First-principles data

## In6Hg3Ir2Li in P6/mmm, No. 191
r²SCAN results
volumetric mass density: 9.94 g/cm^3
E_hull (compound itself excluded from the hull): 166 meV/atom
cohesive energy per atom: 2.72 eV/atom
N(E_F): 0.35 per eV per atom

## MnBaGe in P4/nmm, No. 129
r²SCAN results
modulus of rigidity: 23 GPa
Young's modulus E: 56 GPa